[ωB97M-V/SMD//B3LYP-D4 with no outer waters] [Zn(CH2N5)2(OH)(H2O)]- (solvent: water), distorted tetrahedral, singlet, ligand bound by 2 ring N; ligand, in any protonation state: 5-aminotetrazolate: lowest Wiberg bond order from Zn to the ligand's ring N = 0.18, highest Wiberg bond order from Zn to the ligand's ring N = 0.20, Zn–OH Wiberg bond index = 0.25, WBI for the Zn–O_water bond = 0.09